r²SCAN+rVV10 predicts that Ra2CuUS5 (space group Cmc21) has a volume per atom of 26.8 A^3/atom.
r2SCAN predicts that V4W (space group R-3m) has a volume per atom of 13.8 A^3/atom.
r2SCAN predicts that ScCmSe3 (space group Cmcm) has a volume per atom of 24.3 A^3/atom.
r2SCAN predicts that Ca2TiGeO6 (space group P4/mmm) has a volume per atom of 10.9 A^3/atom.